{"compound": "Hf2TaB6", "space_group": "P6/mmm", "system": "(10-10) surface", "method": "r²SCAN", "surface energy σ [J/m^2]": 2.84}
{"compound": "MnGe(P2O7)2", "space_group": "P1", "system": "temperature: 300", "method": "Boltzmann equation in r²SCAN+U", "r2SCAN+U BTE mode-averaged phonon linewidth normalized by frequency at room temperature [%]": 1.24, "wave-like tunneling fraction of the lattice thermal conductivity at room temperature from the Boltzmann transport equation with r2SCAN+U [%]": 4.59}
{"compound": "Ho6WO12", "space_group": "R-3", "method": "r²SCAN", "phononic thermal conductivity κ_ph parallel to the crystallographic a axis at room temperature from the BTE at the r2SCAN level [W m⁻¹ K⁻¹]": 3.85, "κ_lat,b (300 K, BTE, r2SCAN) [W m⁻¹ K⁻¹]": 3.85, "κ_L,c(300 K) from DFT (r2SCAN) + phonon BTE [W m⁻¹ K⁻¹]": 5.10, "r2SCAN BTE mean free path Λ_50 at 50% thermal conductivity accumulation at room temperature [nm]": 50.5, "isotope-pure κ_ph at room temperature, averaged over directions (BTE, r2SCAN) [W m⁻¹ K⁻¹]": 4.27, "τ_4ph⁻¹/τ_tot⁻¹ for heat-carrying modes (r2SCAN-BTE, T = 300 K) [%]": 9.5}
{"compound": "CaCu2O4", "space_group": "I41/a", "method": "r²SCAN+rVV10", "incompressibility [GPa]": 137}
{"compound": "TaWO5", "space_group": "C2/c", "method": "r²SCAN+U", "minimum optical vibrational frequency [cm-1]": -80}
{"compound": "NdCuOTe", "space_group": "P4/nmm", "system": "(001) facet", "method": "r²SCAN+rVV10", "surface energy σ [J/m^2]": 0.88}
{"compound": "HfSnO4", "space_group": "P2/c", "system": "temperature: 600, bands: hse06, carriers: electrons, doping: 19", "method": "phonons at Γ and the response to a field (r²SCAN)", "low-frequency dielectric constant used as input to AMSET": 16.1, "effective polar phonon energy [meV]": 73}
{"compound": "MgSnP2", "space_group": "I-42d", "method": "strained cells' stresses (r²SCAN)", "longitudinal modulus used as AMSET input [GPa]": 103}
{"compound": "InMoO3", "space_group": "P-1", "method": "r²SCAN", "maximum local magnetic moment [μB]": 0.77, "spontaneous magnetization [T]": 0.00, "FM stabilisation energy against the most favourable competing order [meV per magnetic atom]": -7}
{"compound": "Ti4MoC5", "space_group": "R-3m", "method": "first-order quasi-harmonic phonons in HSE06 (with r²SCAN's k-mesh correction)", "quasi-harmonic atomic volume at room temperature (HSE06) [Å3/atom]": 10.07, "fraction of the positive contribution to thermal expansion canceled by modes with negative Grüneisen parameters at room temperature (HSE06) [%]": 0.00}
{"compound": "cation-ordered orthorhombic zinc titanium nitride", "method": "r²SCAN", "remark": "without LO-TO splitting", "top zone-centre optical mode [cm-1]": 770}
{"compound": "PbCu2SiS4", "space_group": "P3221", "method": "r²SCAN", "electronic part of the relative permittivity at the r²SCAN level": 8.24}